Simulation summary

Task: estimate the r2SCAN+rVV10 result for Ti2CSb2 (R-3m, No. 166).
Answer: volume 18 Å³/atom